Formula & System & Method & Remark & σ(E_f,min + Em,LR) over samples, q = +1 [eV] \\
\hline
a-In-W-O (In:W = 14:1) containing an H_i defect & EF at the CBM, referenced to ½H₂ & DD-PBE0 & a learned potential made the glass; the activation energy is too high, to judge by measurements on In-Ga-Zn oxides & 0.10 \\